TiCpCl3 adsorbed on Al-terminated Al3Ti(110) precovered with 5.0 C2H5 per nm², in-plane cell area 1.4 nm² by rev-vdW-DF2 => max. Ti-C bond length (adsorbate) 2.37 Å, C–C bond distance in the adsorbate 1.42 Å, intramolecular Ti–Cl bond length of the adsorbed species 2.23 Å